formula	symmetry	case	theory	result	measured
Co4GaAl3	#229	-	r2SCAN	ΔH_f -0.45 eV per atom	-
MnPtO3	#148	-	r²SCAN+U	ΔH_f -1.26 eV per atom	-
TlPbMn2SeBr5	Amm2	-	r²SCAN+U+rVV10	ΔH_f -1.08 eV per atom	-
Lu4Bi3Te	#221	-	r²SCAN+rVV10	cell volume per atom 29.0 Å³ per atom	-
BiSn3Te2(10-12) slab	#164	-	r²SCAN+rVV10	E_surf 0.37 J m-2	-
GaAlGeSiAs2	#156	temperature: 300	Boltzmann equation in PET-MAD, on a structure that the potential relaxed and DFT didn't	average lattice thermal conductivity at 300 K from the Boltzmann transport equation with a machine-learned potential 44.76 W m-1 K-1; lattice contribution to the thermal conductivity at 300 K, maximum over all directions (Boltzmann transport, machine-learnt potential) 47.45 W m-1 K-1; Boltzmann-transport lattice thermal conductivity κ_l along the poorest-conducting direction at 300 K from a machine-learned force field 39.39 W m-1 K-1; max/min LTC anisotropy at 300 K (MLIP-BTE) 1.20; average lattice thermal conductivity without isotope scattering at 300 K from the Boltzmann transport equation with a machine-learned interatomic potential 47.33 W m-1 K-1; MLIP-predicted mean relative line width of the phonon modes at 300 K from the Peierls-Boltzmann equation 0.32 %	-
Ta3Os(102) slab	#123	-	r2SCAN	workfunction 4.71 eV	-
Sc2O3	Pna21	-	r2SCAN	lowest principal piezoelectric d coefficient (E ∥ polar axis) -17.1 pC/N; k²_max (thickness-shear mode) 11.7 %; largest thin-film transverse piezoelectric coefficient e31,f 1.57 C m⁻²; max. harvester FoM e31,f²/ε 14.6 GPa	-
InGaAs2	#122	temperature: 300	Boltzmann equation in PET-MAD, on a structure that the potential relaxed and DFT didn't	relative coherence contribution to the lattice thermal conductivity at 300 K (BTE, machine-learned potential) 1.08 %; relative weight of the four-phonon channel in the scattering of phonons that carry heat, from MLIP-based Boltzmann transport at 300 K 9.3 %; Λ at κ_cum/κ_L = 0.5 (MLP-based phonon BTE, 300 K) 231.2 nm; κ_L along a at 300 K (MLIP, BTE) 16.28 W m-1 K-1; lattice thermal conductivity along the b axis at 300 K from the Boltzmann transport equation with a machine-learning potential 16.28 W m-1 K-1; MLIP-based BTE lattice thermal conductivity along c at 300 K 14.79 W m-1 K-1	In0.5Ga0.5As (alloy, F-43m): thermal conductivity 0.05 W/(cm K) (polycrystal, lattice part, minimum of the alloy series)
Ti2GaC MAX phase	-	-	r2SCAN	theoretical density 5.41 g cm⁻³; formation energy ΔE_cp relative to the most competing phases -18 meV atom⁻¹; cohesive energy of the solid 5.81 eV per atom; electronic density of states at the Fermi level N(E_F) 0.31 per eV per atom	-
BaSm2PdO5	#127	-	r2SCAN	B_0 140 GPa	-
Na2Mg2Al(PO4)3	#45	-	r2SCAN	high-frequency dielectric constant 2.68; min. optical phonon freq. 66 1/cm; top of the phonon spectrum at Γ with the LO–TO correction applied 1177 1/cm; inverse effective dielectric constant (1/ε_∞ − 1/ε_0) 0.290	-
NaGe2Br5	#5	-	DD-RSH-CAM with spin-orbit coupling	computed smallest vertical gap relative to the band gap E_g, both from DD-RSH-CAM 0.13 eV	-
LaFe6Ni2TlSb24	R-3	(10-11) surface, no spin	r2SCAN	workfunction 4.43 eV	-
MgMnNi4Ge2	#227	-	r²SCAN, at 300 K with vibrations	r2SCAN volume at 300 K including vibrational effects 12.45 Å³ per atom	-
CsRbCd2MnTe4	Ima2	-	r²SCAN+rVV10	site magnetic moment (max.) 4.36 μB; spontaneous magnetization 0.00 T; energetic preference for ferromagnetism over the lowest-lying alternative ordering -6 meV per magnetic atom	-
BST 50/50 (BaSrTi2O6)	#160	(11-20) face	r²SCAN+rVV10	E_surf 1.41 J m-2	-
Nb6NiIn	Pm-3	-	r2SCAN	rigidity modulus 70 GPa; Young's modulus 185 GPa	-
LiIn3GaP3TeS	#44	temperature: 300	Boltzmann equation in r²SCAN+rVV10	isotropic average of the lattice thermal conductivity tensor at 300 K (Boltzmann transport, r2SCAN meta-GGA) 10.90 W m-1 K-1; lattice thermal conductivity along the least conductive direction at 300 K (dispersion-corrected r2SCAN) 3.08 W m-1 K-1; ratio of the largest to the smallest principal lattice thermal conductivity at 300 K in r2SCAN with van der Waals interactions 5; Wigner coherence term as a fraction of the total lattice thermal conductivity at 300 K (r2SCAN, Boltzmann transport) 0.57 %	-
PtIrTe2	#160	-	r²SCAN+D4	rigidity modulus 23 GPa; Young's modulus 62 GPa	-
BaTiO(BO3)F	#1	-	r2SCAN	high-frequency dielectric constant 3.38; frequency of the lowest Γ-point optical mode 94 1/cm; top of the phonon spectrum at Γ with the LO–TO correction applied 1389 1/cm; lowest polar phonon frequency 94 1/cm; Δn(0) 0.71	-
K3Ta2As	#63	-	a learned potential, on a structure that the potential relaxed and DFT didn't	mean atomic volume of the structure optimised with a machine-learned potential and not with DFT 44.10 Å³ per atom; MLIP formation energy (MLIP-relaxed structure, no DFT relaxation) -0.245 eV per atom; ML-potential decomposition energy (negative if stable, structure relaxed by the potential and not by DFT) 45 meV atom⁻¹	-
wurtzite lithium fluoride	-	-	r2SCAN	ΔH_f -3.14 eV per atom	LiF (rock-salt, Fm-3m): formation enthalpy -617 kJ/mol, or -3.2 eV/atom (sum of Born-Haber cycle steps)
Li2Zr3N4	#166	spin-orbit: if heavy	isotropic Eliashberg theory in r²SCAN	superconducting transition temperature from isotropic Eliashberg theory 17.3 K	-
Si29C31	Cm	-	r2SCAN	cell volume per atom 10.2 Å³ per atom	-
NaHg2GaTe4	#82	-	a learned potential, on a structure that the potential relaxed and DFT didn't	mean atomic volume of the structure optimised with a machine-learned potential and not with DFT 33.44 Å³ per atom; MLIP formation energy (MLIP-relaxed structure, no DFT relaxation) -0.406 eV per atom; ML-potential decomposition energy (negative if stable, structure relaxed by the potential and not by DFT) 57 meV atom⁻¹	-
weberite-type calcium pyroantimonate	-	-	a calculation of effective masses (r²SCAN on HSE06's structure, without spin-orbit coupling)	splitting between the spin-up and spin-down conduction band minima 0.00 eV; splitting between the lowest and next conduction bands at the conduction band minimum 3.10 eV; closest approach in energy of the top valence band to the next lower band around the VBM 0.03 eV; minimum eigenvalue of the hole effective-mass tensor 1.54 m₀; highest hole effective mass in any crystal direction 8.80 m₀; magnitude of the exchange splitting of the valence band edge 0.00 eV	-
MgSc2O4	#122	no spin	r²SCAN+U	cell volume per atom 11.2 Å³ per atom	-
Sr6GeN2Se	#31	-	HSE06	computed bandgap 0.81 eV	-
Al2Si7As2	#160	-	Boltzmann transport in two models of scattering (r²SCAN's bands fitted to HSE06's, with spin-orbit coupling)	two-signed Seebeck coefficient S (T = 300 K) 199 μV K⁻¹	-
ScWB4	Pbam	-	r²SCAN with the gap of HSE06, with independent particles	Im(ñ) of the film at 248 nm 2.07; real part of the film's complex refractive index at 248 nm 2.36	-
CsVN2	#64	-	Boltzmann equation in r²SCAN	Wigner coherence term as a fraction of the total lattice thermal conductivity at 300 K (r2SCAN, Boltzmann transport) 6.01 %; ratio of largest to smallest principal lattice thermal conductivity at 300 K from the phonon Boltzmann equation at the r²SCAN level 7.97; r2SCAN BTE phonon thermal conductivity κ_ph in the direction of poorest heat conduction at 300 K 0.84 W m-1 K-1; mean phonon Γ/ω at 300 K (r2SCAN BTE) 1.99 %; average κ_L (r2SCAN, 300 K) 4.2 W m-1 K-1	-